Q: What does scalar-relativistic r2SCAN give for the Ca + Te system (two neutral atoms in free space) (vs. Ecm, classical scattering on the repulsive part of V(r), lowest state found) (remark: not checked against measurements)?
A: The diffusion cross section at 100 eV is 4.93 Å², the diffusion cross section at 300 eV is 2.91 Å², the diffusion cross section at 1000 eV is 1.45 Å² and the diffusion cross section at 3000 eV is 0.722 Å².